First-principles data

Ni(CH2CHCH2) adsorbed on Si-terminated NiSi2(111) precovered with 15.6 Ni per nm², surface cell area 1.15 nm² / rev-vdW-DF2 (remark: this method missed its lab check on clean surfaces) / formation energy (against Ni(s), CH4(g) and H2(g)) 2.42 eV / change in adsorption energy from the clean surface (positive if weaker) 0.78 eV
hydroxylated anatase TiO2(001) at a terminal OH coverage of 4.7 nm⁻², C atom (in C6H18N3Zr; bonded to 3 H and N; one of 6 alike) of the adsorbed product of the step O-H* + Zr(NMe2)4 → O-Zr(NMe2)3* + HNMe2, areal coverage of 0.78 per square nanometer / r2SCAN on r2SCAN+rVV10 geometries (remark: the real surface's full reconstruction is left out; the product may have lower forms) / Bader charge of C (ground state) 0.28 e / Bader charge of C (with the core hole, counting its charge) -0.78 e / adsorbate's gain of Bader electrons with the core hole (which overstates the charge transfer) 0.20 / range of the initial-state C 1s shifts over the like atoms (highest less lowest) 0.35 eV
amorphous HfO2 with 6.7 OH per nm², then with OH replaced by Br at 6.7 per nm², recoil ejection of HfBr3 from the surface, E_kick = 10.58 eV away from the surface along its normal, on HfBr3 as a whole incl. bridging ligands, single run, 2 Hf-O and 1 Br-Hf anchoring bonds, Hf 2.07 Å below the topmost atom, 1.19 nm² cell, 0 K, fragment tracked as kicked atoms with attached ligands, dissociated ones removed / r2SCAN molecular dynamics (remark: a learned potential made the glass) / magnetic moment within the departing fragment's atomic spheres (at 26.04 fs) 0.00 μB / magnetic moment within the departing fragment's atomic spheres (at 50.04 fs) 0.00 μB / magnetic moment within the departing fragment's atomic spheres (at 80.04 fs) 0.00 μB / magnetic moment within the departing fragment's atomic spheres (at 113.04 fs) 0.00 μB / magnetic moment within the departing fragment's atomic spheres (at 149.04 fs) 0.00 μB / magnetic moment within the departing fragment's atomic spheres (at 191.04 fs) 0.00 μB
MoBr4 adsorbed on Si-terminated tetragonal MoSi2(112) precovered with 8.1 Cl per nm², 1.24 nm² cell / rev-vdW-DF2 (remark: this method missed its lab check on clean surfaces; the surface itself rearranges; the layer has a lower arrangement that the search missed; may include a further rebuilding of the surface) / adsorption energy (negative if bound) -0.45 eV
SiC (F-43m), Ti on Si's site at the C core of the 30° Shockley partial, Burgers vector 1/6⟨112⟩, line along ⟨110⟩, glide plane (111), core structure: glide set, with its core atoms paired along the line, one defect per 12.3 Å of line / r2SCAN / distance from Ti to its nearest atom (in the bulk, charge 0) 2.00 Å / Löwdin charge of Ti (in the bulk, charge 0) 1.16 e / relaxation volume (in the bulk, charge 0) 5.3 Å³
WF6/α-cristobalite SiO2(101) with 4.9 OCH3 nm⁻², molecular adsorption, coverage 0.61 nm⁻² / ωB97M-V//r2SCAN+rVV10 (remark: not checked against measurements) / adsorption energy (negative if bound) -0.36 eV
diamond cubic elemental silicon (No. 227), bismuth-carbon pair (Bi_{Si}–C_{Si}), net spin moment: 1 μB for charge 0, 0 μB for charge -1 / HSE06 / transition level above valence band (0/-1) 1.02 eV / transition level below conduction band (0/-1) 0.12 eV
Mo(110), with half a layer of O in threefold hollows (2×1), one impact of a neutral 15 eV Ar atom, incident along the normal, aimed at a point 0.1 Å from the middle of the widest gap between the top atoms, on a line that passes 1.57 Å from Mo 0.1 Å below the top and 1.60 Å from Mo 0.1 Å below the top, slab at 0 K, at the moment of the greatest force on the projectile / r2SCAN (remark: not checked against measurements; one trajectory, not a mean) / potential energy (relative to the slab at rest and the projectile far away) 10.41 eV
amorphous 2:3:1 indium-gallium-zinc oxide, Zn atom (bonded to 4 O; 3.13 Å from the defect) at an O vacancy holding two H (charge 0; as two H on metals; the missing O was bonded to 1 In and 2 Ga; nearest metals Ga at 2.0 Å, In at 2.1 Å, Ga at 2.5 Å, In at 3.0 Å and Ga at 3.4 Å) / LAK on r2SCAN geometries (remark: such values missed their lab check; a learned potential made the glass) / quadrupole coupling C_Q of ⁶⁷Zn 27.2 MHz
CH3(ads) on Rh(211) with an initial acetylacetonate coverage of 1.7 per nm², 1.78 nm² cell, acac: acetylacetonate / optB88-vdW//rev-vdW-DF2 (remark: the same calculation in rev-vdW-DF2 missed its lab check on clean surfaces) / adsorption energy (negative if bound) -2.35 eV
hydroxylated wurtzite ZnO(10-10) with 3.0 on-top OH, 3.0 μ-OH and 3.0 H2O per square nanometre, C atom (in C2H6In; bonded to 3 H and In; one of 2 alike) of the adsorbed product of the step O-H* + InMe3 → O-InMe2* + CH4, areal coverage of 0.75 per square nanometer / PBEsol ΔSCF on r2SCAN+rVV10 geometries (remark: its lab check passed, but had no case like this; the product may have lower forms) / core-level C 1s binding energy (from the vacuum level of the adsorbate-free surface, calibrated to one measured line) 288.67 eV
reaction SiH2CH3* → SiHCH3* + H* on Si-terminated ZrSi2(021) (axes c < a < b) / optB88-vdW//rev-vdW-DF2 (remark: not checked against measurements) / reaction energy (each species adsorbed separately) -0.19 eV